formula, symmetry, theory, result
Mn₂AlCr₃Se₈, R3̄m, r²SCAN, one-dimensional rms displacement of Mn atoms at 0 K 0.047 Å; one-dimensional rms displacement of Al atoms at 0 K 0.054 Å; one-dimensional rms displacement of Cr atoms at 0 K 0.042 Å; one-dimensional rms displacement of Se atoms at 0 K 0.041 Å
iron germanium sulfide (Fe₂GeS₄), Pnma, r²SCAN, one-dimensional rms displacement of Fe atoms at 0 K 0.050 Å; one-dimensional rms displacement of Ge atoms at 0 K 0.041 Å; one-dimensional rms displacement of S atoms at 0 K 0.051 Å
EuMnSbF, P4/nmm, r²SCAN, one-dimensional rms displacement of Eu atoms at 0 K 0.039 Å; one-dimensional rms displacement of Mn atoms at 0 K 0.048 Å; one-dimensional rms displacement of Sb atoms at 0 K 0.039 Å; one-dimensional rms displacement of F atoms at 0 K 0.065 Å
Mn₂ZrS₄, P4₁22, r²SCAN, one-dimensional rms displacement of Mn atoms at 0 K 0.051 Å; one-dimensional rms displacement of Zr atoms at 0 K 0.043 Å; one-dimensional rms displacement of S atoms at 0 K 0.053 Å